Calculated properties

TaNbN<sub>2</sub> [No. 44], (100)-oriented surface, 4.4-Å-thick slab; PET-MAD-S 1.6 (machine-learned potential); surface formation energy: 3.35 J/m²
SrCaPBr [P4/mmm], (110) surface, 6.1 Å film; LDA (remark: doubtful: it includes the strain energy of another functional's geometry); surface formation energy: 0.41 J/m²
Cr<sub>2</sub>NCl [No. 156], (11-20)-oriented surface, 6.3-Å-thick slab; PBEsol (remark: doubtful); surface formation energy: 1.14 J/m²
HfTiGe<sub>2</sub>Si<sub>2</sub> [No. 22], (110)-oriented surface, 6.5-Å-thick slab; PBE (remark: doubtful: it includes the strain energy of another functional's geometry); surface formation energy: 1.56 J/m²
AgCu<sub>6</sub> [No. 12], (001)-oriented surface, 11.5-Å-thick slab; PBEsol; surface formation energy: 1.98 J/m²
tantalum arsenide (TaAs) [No. 109], (100)-oriented surface, 3.5-Å-thick slab; r2SCAN; surface formation energy: 1.70 J/m²
FeTi<sub>2</sub>S<sub>4</sub> [No. 12], (001)-oriented surface, 10.1-Å-thick slab; PBE (remark: doubtful: it includes the strain energy of another functional's geometry); surface formation energy: 1.53 J/m²
rhodium germanide (RhGe) [No. 186], (11-20)-oriented surface, 5.6-Å-thick slab; PBE; surface formation energy: 0.48 J/m²
BaZnF4 [Cmc21], (110) surface, 4.0 Å film; r2SCAN (remark: doubtful: it includes the strain energy of another functional's geometry); surface formation energy: 0.53 J/m²
InBP<sub>2</sub> [No. 160], (11-20)-oriented surface, 7.3-Å-thick slab; PBE+D3(BJ) (remark: doubtful: it includes the strain energy of another functional's geometry); surface formation energy: 0.38 J/m²
Nb<sub>2</sub>WMo<sub>2</sub> [No. 12], (100)-oriented surface, 19.5-Å-thick slab; revPBE (remark: doubtful: it includes the strain energy of another functional's geometry); surface formation energy: 2.64 J/m²
Co<sub>2</sub>ZnGe [No. 225], (110)-oriented surface, 8.0-Å-thick slab; LDA; surface formation energy: 1.73 J/m²